Compound	Symmetry	System	Theory	Remark	Result
HfTa2Nb3C6	P3m1, No. 156	Ge(C) defect (site 5 of 6), sublattice concentration 1/24	DFT-r2SCAN	-	unit-cell edge length a 3.206 Å; c-axis lattice parameter 15.72 Å; mean dopant–neighbour distance over the 6 closest atoms 2.466 Å; ΔV_atom/V_atom 2.398 %
V3CrMn	C2/c, No. 15	Re(Mn) defect, sublattice concentration 1/6	DFT-r2SCAN	-	unit-cell edge length a 4.114 Å; b lattice parameter 14.60 Å; c-axis lattice parameter 4.093 Å; mean dopant–neighbour distance over the 8 closest atoms 2.540 Å; ΔV_atom/V_atom 1.377 %
Sb6S4Se2Te3	-	sheet	DFT-PBEsol	-	unit-cell edge length a 4.021 Å; b lattice parameter 10.63 Å; thickness d from the bottommost to the topmost atom 7.117 Å
Y5Pd4In	P4/mmm, No. 123	Sr(Y) defect (14-fold site), sublattice concentration 1/20	DFT-r2SCAN	-	unit-cell edge length a 3.526 Å; c-axis lattice parameter 18.21 Å; mean dopant–neighbour distance over the 14 closest atoms 3.352 Å; ΔV_atom/V_atom 0.749 %
Sc4GeS2	P2_1/m, No. 11	-	DFT-r2SCAN	-	unit-cell edge length a 3.734 Å; b lattice parameter 12.18 Å; c-axis lattice parameter 6.263 Å
Ba2SrCa	P4mm, No. 99	-	DFT-r2SCAN	-	unit-cell edge length a 4.977 Å; c-axis lattice parameter 9.240 Å
RbVN2	Fd-3m, No. 227	P(N) defect, sublattice concentration 1/16	DFT-r2SCAN	doubtful: the cell's symmetry or starting geometry may have kept it from a lower structure	unit-cell edge length a 8.360 Å; mean dopant–neighbour distance over the 2 closest atoms 2.197 Å; ΔV_atom/V_atom 4.289 %
TaAu5	Amm2	Mo substituting for Ta, 1 in 6	DFT-r2SCAN	-	unit-cell edge length a 4.813 Å; b lattice parameter 2.826 Å; c-axis lattice parameter 15.35 Å; mean dopant–neighbour distance over the 12 closest atoms 2.879 Å; ΔV_atom/V_atom -0.318 %
Zr3Pd4Sb2As2	I-42m, No. 121	-	DFT-HSE06	-	unit-cell edge length a 6.283 Å; c-axis lattice parameter 11.89 Å; crystallographic density D_x 7.728 g/cm^3; average nearest-neighbour interatomic distance 2.647 Å; average distance between Sb and its 4 nearest neighbours 2.690 Å
Li2YBiTe4	P2/m, No. 10	Sn(Bi) defect, sublattice concentration 1/4	DFT-r2SCAN	-	unit-cell edge length a 7.519 Å; b lattice parameter 4.361 Å; c-axis lattice parameter 7.595 Å; mean dopant–neighbour distance over the 6 closest atoms 3.086 Å; ΔV_atom/V_atom -0.888 %
PdAg5Sn2	P3m1, No. 156	Li(Ag) defect (site 3 of 5), 5% Li-doped	DFT-r2SCAN	doubtful: differences from other cells or methods may come from unequal k-meshes, smearings or other settings	unit-cell edge length a 3.101 Å; c-axis lattice parameter 18.30 Å; mean dopant–neighbour distance over the 12 closest atoms 3.028 Å
Pd3Cu7	P-1, No. 2	Zn(Pd) defect (next to 12 Cu), sublattice concentration 1/9	DFT-r2SCAN	-	unit-cell edge length a 3.725 Å; b lattice parameter 5.184 Å; c-axis lattice parameter 6.923 Å; mean dopant–neighbour distance over the 12 closest atoms 2.577 Å; ΔV_atom/V_atom -0.524 %
TaCo2Al	Fm-3m	Sn substituting for Al, 1 in 8	DFT-PBEsol	-	unit-cell edge length a 5.916 Å; mean dopant–neighbour distance over the 8 closest atoms 2.615 Å; ΔV_atom/V_atom 1.432 %
W2Rh9Zn	P4/mmm, No. 123	Pd(Rh) defect (site 4 of 4), 5.56% Pd-doped	DFT-r2SCAN	-	unit-cell edge length a 3.828 Å; c-axis lattice parameter 11.48 Å; mean dopant–neighbour distance over the 12 closest atoms 2.712 Å; ΔV_atom/V_atom 0.261 %
BaMn2PAs	I4mm, No. 107	Al(Mn) defect, sublattice concentration 1/10	DFT-r2SCAN	-	unit-cell edge length a 4.167 Å; c-axis lattice parameter 13.24 Å; mean dopant–neighbour distance over the 4 closest atoms 2.467 Å; ΔV_atom/V_atom 15.99 %
γ2-Mn5Al8	R3m, No. 160	Hg(Al) defect (next to 8 Al and 3 Mn), sublattice concentration 1/16	DFT-r2SCAN	-	unit-cell edge length a 12.89 Å; c-axis lattice parameter 7.995 Å; mean dopant–neighbour distance over the 11 closest atoms 2.824 Å; ΔV_atom/V_atom 2.484 %